Simulation summary

B3 beryllium telluride, uniaxial strain ε = -0.75% along [001] by r²SCAN => energy relative to the unstrained cell 0.321 meV/atom, uniaxial stress, positive in tension -0.592 GPa
Hf2GeAs3 in P-4m2 by LAK => calculated band gap 0.0 eV
Pt3Fe2Mn in P2/m by r²SCAN (remark: not the ground state) => density of states within about 0.2 eV of the Fermi level 0.463 states/eV per atom, spin polarisation near the Fermi level -39.02 %, largest spin moment on one atom 4.042 μB
NiCo4 in Immm by r²SCAN => formation energy 0.0 eV/atom
Ga4Pt2ZrHf in Amm2, under 16 GPa by GGA-PBEsol (remark: without LO-TO splitting) => highest zone-center phonon 291 cm-1
nickel trialuminide (NiAl3) in Pmmm by HSE (remark: doubtful) => mean Fermi velocity 9.710 10⁵ m/s
HfSnO3 in R3m, -1.5% biaxial strain parallel to (0001) by mBEEF => volume 14 Å³/atom
W4TaMo in Cmmm by MS-B86bl => density of states within about 0.2 eV of the Fermi level 0.387 states/eV per atom
Al2Ga3N2As3 in R3m by AM05 => density of states within about 0.2 eV of the Fermi level 0.100 states/eV per atom
CdPbSSe in R3m by PET-MAD-S 1.6 (machine-learned potential) (remark: without LO-TO splitting) => highest zone-center phonon 207 cm-1
CuRu5W2 in Amm2 by PET-OMAD-S (machine-learned potential) => lowest optical phonon at the zone centre (negative if imaginary) 88.60 cm⁻¹
AlRuSr2O6 in Fm-3m, +0.5% biaxial strain parallel to (001) by r²SCAN (remark: not the ground state; without LO-TO splitting) => highest zone-center phonon 814 cm-1
ordered Hg0.2Zn0.8Te in I-4m2, +3.6% [100]/[001] shear strain by GGA-PBEsol (remark: without LO-TO splitting) => highest zone-center phonon 194 cm-1
magnetite (triiron tetraoxide) in Fd-3m, uniaxial strain ε = +3% along [001] by r²SCAN => density of states within about 0.4 eV of the Fermi level 0.485 states/eV per atom, spin polarisation near the Fermi level -99.90 %, largest spin moment on one atom 3.959 μB, energy relative to the unstrained cell 4.244 meV/atom, uniaxial stress, positive in tension 4.356 GPa [experimental value: unstrained Fe3O4 (Fd-3m): ordered moment = 3.82 μB (for Fe, A site, polarized neutron diffraction)]
D019 Co3Mo by HSE12s => magnetic moment 2.2 μB/atom
Sn4SSe3 in R-3m, -3.6% uniaxial strain along [1-100] by r²SCAN => lattice constant a 4.116 Å, lattice constant c 41.90 Å, density 5.897 g/cm³, mean distance to the nearest neighbour 2.942 Å, shortest distance from Sn to its first shell of neighbours 2.884 Å, longest distance from Sn to its first shell of neighbours 3.001 Å
HfTi3Zn2 in P-3m1 by PBEsol+SOC (remark: doubtful) => magnetic moment 0.1 μB/atom
PbSc in Cmcm by HISS => lowest optical phonon at the zone centre (negative if imaginary) 34.78 cm⁻¹
ordered Sc0.75In0.25N in Pmmm, +1.2% biaxial strain parallel to (010) by GGA-PBEsol => energy relative to the unstrained cell 3.932 meV/atom, mean in-plane stress, positive in tension 4.502 GPa
CrTa2 in P4/nmm by r²SCAN => volume 16 Å³/atom
Rb3CsH4Po4 in Imm2 by r²SCAN => mean distance from Cs to its 4 nearest neighbours 3.333 Å
Al2Ag2Se3Te in C2, -1% biaxial strain parallel to (001) by GGA-PBEsol => lowest optical phonon at the zone centre (negative if imaginary) 21.90 cm⁻¹
Cu4PtBa in P-6m2 by GGA-PBEsol => formation energy -0.1 eV/atom
BiZr3 in P63/mmc by MS1 => formation energy -0.3 eV/atom
PbSiO4 in C2221 by LDA (remark: doubtful: it relaxed to a cell whose proportions differ from the given one's by over 8%) => volume 14 Å³/atom
ScNaH4 in Cmcm by GAM => lowest optical phonon at the zone centre (negative if imaginary) -68.38 cm⁻¹, mean electronic relative permittivity 3.905, long-wavelength refractive index (mean over directions) 1.976
PtSeTe in P3m1 by mBEEF => density of states within about 0.2 eV of the Fermi level 0.305 states/eV per atom, mean Fermi velocity 4.711 10⁵ m/s
Li4Cs4PoTe3 in I4mm by r2SCAN+rVV10 (remark: doubtful) => electron effective mass 0.71 m_e
Al3Rh2Ir in Cmmm by GGA-PBEsol => formation energy -1.0 eV/atom
MgCdZn2Se4 in I-42m by MACE-MPA-0+D3(BJ) (machine-learned potential) => formation energy -0.8 eV/atom
Ca3WO6 in C2/m by HSE => mean distance from Ca to its 5 nearest neighbours 2.348 Å
hcp elemental iron in P63/mmc, +1.5% equibiaxial strain in (11-20), other strain components zero by GGA-PBEsol (remark: without LO-TO splitting) => highest zone-center phonon 310 cm-1